1. OsCuBaO5 [C2/c]: r2SCAN+U worst-axis ρ_0λ 264 ×10⁻¹⁶ Ω m²
2. Au2Sr6N [P2_1/c]: r2SCAN worst-axis ρ_0λ 44.9 ×10⁻¹⁶ Ω m²
3. V3TiC [Pnma]: r2SCAN worst-axis ρ_0λ 47.2 ×10⁻¹⁶ Ω m²
4. Pt4RhCa2Ge3 [P-4m2]: r2SCAN worst-axis ρ_0λ 43.5 ×10⁻¹⁶ Ω m²
5. Ca2RhB [R3m]: r2SCAN+rVV10 worst-axis ρ_0λ 36.6 ×10⁻¹⁶ Ω m²
6. Ba6Pt2NBr3 [C2/m]: r2SCAN+rVV10 worst-axis ρ_0λ 96.7 ×10⁻¹⁶ Ω m²
7. LuNiAl2 [Cmcm]: r2SCAN worst-axis ρ_0λ 25.1 ×10⁻¹⁶ Ω m²
8. Y8Ge5Se [I-4]: r2SCAN worst-axis ρ_0λ 45.9 ×10⁻¹⁶ Ω m², spin polarization of the current 91 %
9. Mn8Nb3Zr [Cm]: r2SCAN worst-axis ρ_0λ 36.2 ×10⁻¹⁶ Ω m²
10. Ga2ZnNi5 [I4/mmm]: r2SCAN worst-axis ρ_0λ 17.1 ×10⁻¹⁶ Ω m²
11. Au2Ca4Ge [R-3m]: r2SCAN worst-axis ρ_0λ 32.0 ×10⁻¹⁶ Ω m²
12. Ni3Mg2Ge2 [R3m]: r2SCAN worst-axis ρ_0λ 13.8 ×10⁻¹⁶ Ω m²